## surface reaction CCC(C)O_ads → CCO_ads + C2_ads over Mo(321)
harmonic transition-state theory on optB88-vdW//rev-vdW-DF2 results
remark: the same calculation in rev-vdW-DF2 missed its lab check on barriers
log10 of the forward rate coefficient in s⁻¹ at 200 °C: 10.5
log10 of the forward rate coefficient in s⁻¹ at 300 °C: 11.0
log10 of the forward rate coefficient in s⁻¹ at 400 °C: 11.4
log10 of the reverse rate coefficient in s⁻¹ per surface site at 300 °C, for unit coverages of the reacting species: 5.8